DFT results

When cleavage through a sheet of Sn on Cu sites in the (111) plane of Cu [Fm-3m] (18.09 Sn per nm² or 1 per primitive cell of the plane, neutral cell, cut between atomic planes 2.06 Å apart) is calculated with RPBE on rescaled r2SCAN geometries (remark: not checked against measurements), the rigid ΔW_sep per Sn atom (doped minus pure crystal) is -0.50 eV, the σ_max of the rigid traction–separation curve (estimated at the r²SCAN peak position) is 6.30 GPa and the relative change in peak traction compared with the pure crystal, estimated at the r2SCAN peak opening is -63.6 %.